DFT results

According to DFT (PBE), thallium oxyfluoride (Fddd) has a formation energy of -1.2 eV/atom.

According to r2SCAN meta-GGA, Mn6CuZnC2 (Fm-3m) has a formation energy of -0.1 eV/atom.

According to r²SCAN+rVV10, Cs3Li2Tl3Br12 (P-4m2) has a formation energy of -1.3 eV/atom.

At the r2SCAN meta-GGA level, Hf3Ga2 (P4/mbm) shows a formation energy of -0.5 eV/atom.